PtPd2Al (space group P4/mmm, tetragonal) by DFT-HSE06 (remark: doubtful: it includes the strain energy of another functional's geometry) → energy of formation -0.78 eV/atom